VN (P-6m2), F trapped at a vacancy of V, F next to 2 V and 4 N, including the vacancy's formation, F taken from F2 gas, removed V referred to the pure element by PBEsol on rescaled r²SCAN geometries (remark: not checked against measurements) -> solution energy E_sol excluding zero-point energy 4.56 eV, E_sol incl. r2SCAN ZPE 4.63 eV
SiH2I2 adsorbed on Ni/Si-terminated NiSi(111) precovered with 1.9 dmap per nm², 1.54 nm² cell, dmap: 1-dimethylamino-2-propoxide by rev-vdW-DF2 (remark: the layer has a lower arrangement that the search missed) -> net Bader charge of the adsorbate -0.42 e, change in work function due to adsorption 1.59 eV, top harmonic vibrational frequency of the adsorbed species 2079 cm⁻¹
o-HfO2 (Pca21), F_O–Si_Hf complex, charge +1, at a 3-fold site of O, C1 symmetry, local vibrational mode: the 3rd highest of 3, mostly of atoms other than the defect's Si and F by r2SCAN (remark: its lab check passed, but had no case like this) -> change in harmonic wavenumber when the defect's silicon-28 atom is replaced by silicon-30 -0.6 cm⁻¹
beta-Si3N4 (P63/m), Al_Si–C_N complex, ground-state configuration in each charge state by HSE06 (remark: the pair may not be bound; the supercell may bias an open shell's anisotropy; not checked against measurements) -> change in charged-state formation energy at EF = VBM, q = -1, hydrostatic ΔV/V = -1.5% 204 meV, change in charged-state formation energy at EF = VBM, q = -1, hydrostatic ΔV/V = +1.5% -203 meV, formation energy at -2% (001) biaxial strain relative to the unstrained crystal, charge state -1, Fermi level at the valence band maximum 324 meV, formation energy at +2% (001) biaxial strain relative to the unstrained crystal, charge state -1, Fermi level at the valence band maximum -340 meV, formation enthalpy change of the defect in charge state -1 with uniaxial loading along [100] to -1% strain, preferred orientation, Fermi energy at the valence-band edge 29 meV, formation enthalpy change of the defect in charge state -1 with uniaxial loading along [100] to +1% strain, preferred orientation, Fermi energy at the valence-band edge -62 meV